Calculated properties

## cubic F₆MnZr, +1% biaxial strain in the (001) plane, other dimensions held
PET-OMat-S (machine-learned potential) results
strain-induced change in total energy: 1.960 meV atom⁻¹
mean in-plane normal stress in the tension-positive convention: 1.681 GPa

## Ba₃S₆Ti₂ in I4/mmm, -0.5% biaxial strain in the (001) plane
r²SCAN results
DOS within ~0.4 eV of E_F: 0.534 states/eV per atom
spin polarization around the Fermi energy: 66.79 %
max. atomic spin moment m_s: 0.589 Bohr magnetons